{"compound": "hexagonal GaN", "system": "magnesium–magnesium complex (Mg_Ga–Mg_Ga), energetically preferred configuration in each charge state", "method": "HSEsol", "remark": "not checked against measurements", "lowest diagonal component of the elastic dipole tensor in its principal axes, for charge state -1 and a Fermi level at the valence band edge (positive if it swells the crystal) [eV]": 5.6, "intermediate principal double-force moment of the defect (elastic dipole, positive = expansive), charge -1, Fermi level at the top of the valence band [eV]": 10.1, "elastic dipole tensor, max. principal value (q = -1, E_F at VBM, > 0 for expansion) [eV]": 10.7}
{"compound": "quartz (SiO2)", "space_group": "P3_221", "system": "magnesium–potassium complex (Mg_Si–K_i), energetically preferred configuration in each charge state", "method": "HSE06", "remark": "the supercell may bias an open shell's anisotropy; depends on the cell's size; not checked against measurements", "algebraically smallest eigenvalue of P_ij, the elastic dipole tensor, in the 0 charge state (positive if the crystal expands) [eV]": 4.2, "second-largest principal component of the elastic dipole tensor for charge state 0 (positive if the defect expands the lattice) [eV]": 5.5, "P_1 in the 0 charge state (elastic dipole principal values ordered P_1 ≥ P_2 ≥ P_3, positive for dilatation of the crystal) [eV]": 17.6}
{"compound": "monoclinic HfO2", "system": "lanthanum–tantalum complex (La_Hf–Ta_Hf), energetically preferred configuration in each charge state", "method": "r2SCAN", "remark": "the supercell may bias an open shell's anisotropy; not checked against measurements", "lowest diagonal component of the elastic dipole tensor in its principal axes, for charge state +1 and a Fermi level at the valence band edge (positive if it swells the crystal) [eV]": 6.8, "intermediate principal double-force moment of the defect (elastic dipole, positive = expansive), charge +1, Fermi level at the top of the valence band [eV]": 15.4, "elastic dipole tensor, max. principal value (q = +1, E_F at VBM, > 0 for expansion) [eV]": 22.8}
{"compound": "3C-SiC", "space_group": "F-43m", "system": "sulfur–vacancy complex (S_Si–V_Si), at the energy minimum of the migration path", "method": "HSE06", "remark": "not checked against measurements", "algebraically smallest eigenvalue of P_ij, the elastic dipole tensor, in the 0 charge state (positive if the crystal expands) [eV]": -8.1, "second-largest principal component of the elastic dipole tensor for charge state 0 (positive if the defect expands the lattice) [eV]": -3.8, "P_1 in the 0 charge state (elastic dipole principal values ordered P_1 ≥ P_2 ≥ P_3, positive for dilatation of the crystal) [eV]": 1.9}
{"compound": "zinc-blende AlAs", "space_group": "F-43m", "system": "Be on Al's site next to a vacancy of As, in its lowest form at each charge", "method": "HSE06", "remark": "not checked against measurements", "lowest diagonal component of the elastic dipole tensor in its principal axes, for charge state -1 and a Fermi level at the valence band edge (positive if it swells the crystal) [eV]": -20.6, "intermediate principal double-force moment of the defect (elastic dipole, positive = expansive), charge -1, Fermi level at the top of the valence band [eV]": -10.1, "elastic dipole tensor, max. principal value (q = -1, E_F at VBM, > 0 for expansion) [eV]": -5.9}
{"compound": "baddeleyite (ZrO2)", "system": "scandium on the zirconium site (Sc_Zr), energetically preferred configuration in each charge state", "method": "r2SCAN", "remark": "not checked against measurements", "lowest diagonal component of the elastic dipole tensor in its principal axes, for charge state -1 and a Fermi level at the valence band edge (positive if it swells the crystal) [eV]": -2.0, "intermediate principal double-force moment of the defect (elastic dipole, positive = expansive), charge -1, Fermi level at the top of the valence band [eV]": -1.4, "elastic dipole tensor, max. principal value (q = -1, E_F at VBM, > 0 for expansion) [eV]": 2.8}
{"compound": "β-Si3N4", "system": "aluminum–carbon complex (Al_Si–C_Si), energetically preferred configuration in each charge state", "method": "DD-r²SCAN", "remark": "the pair may not be bound; the supercell may bias an open shell's anisotropy; not checked against measurements", "lowest diagonal component of the elastic dipole tensor in its principal axes, for charge state -2 and a Fermi level at the valence band edge (positive if it swells the crystal) [eV]": -7.0, "intermediate principal double-force moment of the defect (elastic dipole, positive = expansive), charge -2, Fermi level at the top of the valence band [eV]": -1.4, "elastic dipole tensor, max. principal value (q = -2, E_F at VBM, > 0 for expansion) [eV]": 16.8}
{"compound": "B1 MgO", "system": "sodium–titanium complex (Na_Mg–Ti_Mg), energetically preferred configuration in each charge state", "method": "DD-r²SCAN", "remark": "not checked against measurements", "lowest diagonal component of the elastic dipole tensor in its principal axes, for charge state +1 and a Fermi level at the valence band edge (positive if it swells the crystal) [eV]": 4.5, "intermediate principal double-force moment of the defect (elastic dipole, positive = expansive), charge +1, Fermi level at the top of the valence band [eV]": 6.5, "elastic dipole tensor, max. principal value (q = +1, E_F at VBM, > 0 for expansion) [eV]": 6.7}
{"compound": "cuprite Cu2O", "system": "sodium–zinc complex (Na_Cu–Zn_Cu), energetically preferred configuration in each charge state", "method": "DD-r²SCAN", "remark": "not checked against measurements", "lowest diagonal component of the elastic dipole tensor in its principal axes, for charge state +1 and a Fermi level at the valence band edge (positive if it swells the crystal) [eV]": 6.6, "intermediate principal double-force moment of the defect (elastic dipole, positive = expansive), charge +1, Fermi level at the top of the valence band [eV]": 7.7, "elastic dipole tensor, max. principal value (q = +1, E_F at VBM, > 0 for expansion) [eV]": 9.1}
{"compound": "beta-Ga2O3", "system": "calcium–lithium complex (Ca_Ga–Li_Ga), energetically preferred configuration in each charge state", "method": "HSE06", "remark": "the supercell may bias an open shell's anisotropy; not checked against measurements", "algebraically smallest eigenvalue of P_ij, the elastic dipole tensor, in the 0 charge state (positive if the crystal expands) [eV]": 8.3, "second-largest principal component of the elastic dipole tensor for charge state 0 (positive if the defect expands the lattice) [eV]": 18.1, "P_1 in the 0 charge state (elastic dipole principal values ordered P_1 ≥ P_2 ≥ P_3, positive for dilatation of the crystal) [eV]": 21.0}
{"compound": "2H-AlN", "system": "calcium–germanium complex (Ca_Al–Ge_Al), energetically preferred configuration in each charge state", "method": "DD-r²SCAN", "remark": "not checked against measurements", "lowest diagonal component of the elastic dipole tensor in its principal axes, for charge state +1 and a Fermi level at the valence band edge (positive if it swells the crystal) [eV]": 13.9, "intermediate principal double-force moment of the defect (elastic dipole, positive = expansive), charge +1, Fermi level at the top of the valence band [eV]": 15.6, "elastic dipole tensor, max. principal value (q = +1, E_F at VBM, > 0 for expansion) [eV]": 20.7}
{"compound": "wurtzite ZnO", "system": "silver–sulfur complex (Ag_Zn–S_O), energetically preferred configuration in each charge state", "method": "HSE06", "remark": "not checked against measurements", "lowest diagonal component of the elastic dipole tensor in its principal axes, for charge state +3 and a Fermi level at the valence band edge (positive if it swells the crystal) [eV]": 21.2, "intermediate principal double-force moment of the defect (elastic dipole, positive = expansive), charge +3, Fermi level at the top of the valence band [eV]": 26.7, "elastic dipole tensor, max. principal value (q = +3, E_F at VBM, > 0 for expansion) [eV]": 32.5}
{"compound": "ordered Hf0.5Zr0.5O2", "space_group": "Pc", "system": "gallium–tungsten complex (Ga_Hf–W_Hf), ordered alloy, lowest-energy configuration for each charge state", "method": "r2SCAN", "remark": "not checked against measurements", "lowest diagonal component of the elastic dipole tensor in its principal axes, for charge state +1 and a Fermi level at the valence band edge (positive if it swells the crystal) [eV]": -12.7, "intermediate principal double-force moment of the defect (elastic dipole, positive = expansive), charge +1, Fermi level at the top of the valence band [eV]": -11.0, "elastic dipole tensor, max. principal value (q = +1, E_F at VBM, > 0 for expansion) [eV]": 1.1}
{"compound": "CuAu-I ordered InGaAs2", "space_group": "P-4m2", "system": "S on As's site next to a vacancy of Ga, an ordered alloy, in its lowest form at each charge", "method": "HSE06", "remark": "not checked against measurements", "lowest diagonal component of the elastic dipole tensor in its principal axes, for charge state -2 and a Fermi level at the valence band edge (positive if it swells the crystal) [eV]": -8.3, "intermediate principal double-force moment of the defect (elastic dipole, positive = expansive), charge -2, Fermi level at the top of the valence band [eV]": -6.2, "elastic dipole tensor, max. principal value (q = -2, E_F at VBM, > 0 for expansion) [eV]": -3.9}
{"compound": "α-Al2O3", "system": "fluorine–zinc complex (F_O–Zn_Al), energetically preferred configuration in each charge state", "method": "DD-r²SCAN", "remark": "the supercell may bias an open shell's anisotropy; not checked against measurements", "lowest diagonal component of the elastic dipole tensor in its principal axes, for charge state +1 and a Fermi level at the valence band edge (positive if it swells the crystal) [eV]": 7.9, "intermediate principal double-force moment of the defect (elastic dipole, positive = expansive), charge +1, Fermi level at the top of the valence band [eV]": 11.9, "elastic dipole tensor, max. principal value (q = +1, E_F at VBM, > 0 for expansion) [eV]": 17.0}
{"compound": "diamond (C)", "system": "magnesium–silicon complex (Mg_C–Si_C), energetically preferred configuration in each charge state", "method": "r2SCAN", "lowest diagonal component of the elastic dipole tensor in its principal axes, for charge state -1 and a Fermi level at the valence band edge (positive if it swells the crystal) [eV]": 33.6, "intermediate principal double-force moment of the defect (elastic dipole, positive = expansive), charge -1, Fermi level at the top of the valence band [eV]": 53.8, "elastic dipole tensor, max. principal value (q = -1, E_F at VBM, > 0 for expansion) [eV]": 55.9}
{"compound": "rutile GeO2", "space_group": "P42/mnm", "system": "Al on Ge's site next to N on O's site, in its lowest form at each charge", "method": "HSE06", "remark": "depends on the cell's size; not checked against measurements", "lowest diagonal component of the elastic dipole tensor in its principal axes, for charge state +4 and a Fermi level at the valence band edge (positive if it swells the crystal) [eV]": 15.3, "intermediate principal double-force moment of the defect (elastic dipole, positive = expansive), charge +4, Fermi level at the top of the valence band [eV]": 20.8, "elastic dipole tensor, max. principal value (q = +4, E_F at VBM, > 0 for expansion) [eV]": 35.1}
{"compound": "zircon (ZrSiO4)", "system": "lanthanum–phosphorus complex (La_Zr–P_Si), energetically preferred configuration in each charge state", "method": "HSE06", "remark": "not checked against measurements", "lowest diagonal component of the elastic dipole tensor in its principal axes, for charge state -2 and a Fermi level at the valence band edge (positive if it swells the crystal) [eV]": 28.2, "intermediate principal double-force moment of the defect (elastic dipole, positive = expansive), charge -2, Fermi level at the top of the valence band [eV]": 31.8, "elastic dipole tensor, max. principal value (q = -2, E_F at VBM, > 0 for expansion) [eV]": 41.1}
{"compound": "BN", "space_group": "F-43m", "system": "O on N's site next to a vacancy of N, in the lowest form on its migration path", "method": "PBEsol", "remark": "the pair may not be bound; a rival form or path lies close; not checked against measurements", "lowest diagonal component of the elastic dipole tensor in its principal axes, for charge state +2 and a Fermi level at the valence band edge (positive if it swells the crystal) [eV]": -0.7, "intermediate principal double-force moment of the defect (elastic dipole, positive = expansive), charge +2, Fermi level at the top of the valence band [eV]": -0.2, "elastic dipole tensor, max. principal value (q = +2, E_F at VBM, > 0 for expansion) [eV]": 0.7}
{"compound": "zincblende GaP", "system": "zinc–vacancy complex (Zn_Ga–V_P), energetically preferred configuration in each charge state", "method": "DD-r²SCAN", "remark": "not checked against measurements", "lowest diagonal component of the elastic dipole tensor in its principal axes, for charge state -1 and a Fermi level at the valence band edge (positive if it swells the crystal) [eV]": -14.5, "intermediate principal double-force moment of the defect (elastic dipole, positive = expansive), charge -1, Fermi level at the top of the valence band [eV]": -5.0, "elastic dipole tensor, max. principal value (q = -1, E_F at VBM, > 0 for expansion) [eV]": -1.6}
{"compound": "bixbyite Y2O3", "system": "calcium–zirconium complex (Ca_Y–Zr_Y), energetically preferred configuration in each charge state", "method": "DD-r²SCAN", "remark": "the supercell may bias an open shell's anisotropy; not checked against measurements", "lowest diagonal component of the elastic dipole tensor in its principal axes, for charge state +1 and a Fermi level at the valence band edge (positive if it swells the crystal) [eV]": -6.2, "intermediate principal double-force moment of the defect (elastic dipole, positive = expansive), charge +1, Fermi level at the top of the valence band [eV]": -3.3, "elastic dipole tensor, max. principal value (q = +1, E_F at VBM, > 0 for expansion) [eV]": -2.0}
{"compound": "diamond cubic Si", "space_group": "Fd-3m", "system": "Pt on Si's site next to interstitial F, in its lowest form at each charge", "method": "HSE06", "algebraically smallest eigenvalue of P_ij, the elastic dipole tensor, in the 0 charge state (positive if the crystal expands) [eV]": -1.4, "second-largest principal component of the elastic dipole tensor for charge state 0 (positive if the defect expands the lattice) [eV]": 3.6, "P_1 in the 0 charge state (elastic dipole principal values ordered P_1 ≥ P_2 ≥ P_3, positive for dilatation of the crystal) [eV]": 18.5}
{"compound": "ZB GaAs", "system": "iron–vacancy complex (Fe_Ga–V_Ga), at the energy minimum of the migration path", "method": "PBEsol", "remark": "the same calculation in r2SCAN missed its lab check", "lowest diagonal component of the elastic dipole tensor in its principal axes, for charge state -3 and a Fermi level at the valence band edge (positive if it swells the crystal) [eV]": -10.0, "intermediate principal double-force moment of the defect (elastic dipole, positive = expansive), charge -3, Fermi level at the top of the valence band [eV]": -9.1, "elastic dipole tensor, max. principal value (q = -3, E_F at VBM, > 0 for expansion) [eV]": -8.4}
{"compound": "rutile SnO2", "space_group": "P4_2/mnm", "system": "scandium on the tin site (Sc_Sn), energetically preferred configuration in each charge state", "method": "HSE06", "remark": "the supercell may bias an open shell's anisotropy; not checked against measurements", "lowest diagonal component of the elastic dipole tensor in its principal axes, for charge state +1 and a Fermi level at the valence band edge (positive if it swells the crystal) [eV]": -2.7, "intermediate principal double-force moment of the defect (elastic dipole, positive = expansive), charge +1, Fermi level at the top of the valence band [eV]": 6.1, "elastic dipole tensor, max. principal value (q = +1, E_F at VBM, > 0 for expansion) [eV]": 13.5}
{"compound": "zincblende ZnSe", "system": "phosphorus on the selenium site (P_Se), energetically preferred configuration in each charge state", "method": "DD-r²SCAN", "remark": "not checked against measurements", "lowest diagonal component of the elastic dipole tensor in its principal axes, for charge state +1 and a Fermi level at the valence band edge (positive if it swells the crystal) [eV]": 1.6, "intermediate principal double-force moment of the defect (elastic dipole, positive = expansive), charge +1, Fermi level at the top of the valence band [eV]": 7.3, "elastic dipole tensor, max. principal value (q = +1, E_F at VBM, > 0 for expansion) [eV]": 10.4}